{"formula": "CuIr6Ti5", "sg": "Immm", "xc": "MACE-MPA-0 (machine-learned potential)", "ΔH_f [eV atom⁻¹]": -0.8}